Simulation summary

## CeCuOS in No. 129, V_{O}[0], 32-atom cell, μ_i = μ_i(pure element)
PBEsol results
E_f: 5.97 eV

## TiNbMoAl5 in No. 123, V_{Al}[0] (next to 6 Al, 2 Mo, 2 Nb and 2 Ti), 32-atom cell, μ_i = μ_i(pure element)
LDA results
remark: doubtful: it includes the strain energy of another functional's geometry
E_f: 2.19 eV

## TaNiP in Pnma, neutral B interstitial, 24-atom cell, from the pure elements
SOGGA results
remark: doubtful: it includes the strain energy of another functional's geometry
E_f: 3.00 eV

## ordered Mg0.5Hg0.5S in No. 122, S_{i}[0], 40-atom cell, μ_i = μ_i(pure element)
PBEsol+D3(BJ) results
remark: doubtful: it includes the strain energy of another functional's geometry
E_f: 0.56 eV

## Mg3Y3AgCuZn in No. 174, Zn_{i}[0], 27-atom cell, μ_i = μ_i(pure element)
MACE-MPA-0 (machine-learned potential) results
remark: doubtful: a label or description may not fit the structure that was computed
E_f: 0.65 eV

## Sb3AsTe3 in C2/m, neutral Sb-on-As antisite, 42-atom cell, from the pure elements
r²SCAN+D3(BJ) results
E_f: -0.15 eV

## BaCuZnAl in No. 160, Zn_{Cu}[0], 32-atom cell, μ_i = μ_i(pure element)
r²SCAN+D3(BJ) results
E_f: 0.01 eV

## La5Ru3Al2 in No. 199, V_{Al}[0], 40-atom cell, μ_i = μ_i(pure element)
vdW-DF2 results
remark: doubtful: it includes the strain energy of another functional's geometry
E_f: 1.59 eV